[r2SCAN+rVV10] iridium (111) surface, bare before adsorption, with 11.8 × 10¹⁴ H atoms/cm² adsorbed, 0.76 nm² cell: mean H-Ir bond length (added H bonded to 1 Ir) = 1.584 Å